Calculated properties

DFT-r2SCAN gives HoCo12B6 [R-3m] a partial DOS of Ho 5d states at E_F per eV and Ho atom of 0.26, a partial DOS of Co 3d states at E_F per eV and Co atom of 0.75 and a partial DOS of B 2p states at E_F per eV and B atom of 0.16. DFT-r2SCAN predicts that SrMg6Cu2 [P4/mmm] has a partial DOS of Sr 4d states at E_F per eV and Sr atom of 0.79 and a partial DOS of Cu 3d states at E_F per eV and Cu atom of 0.077.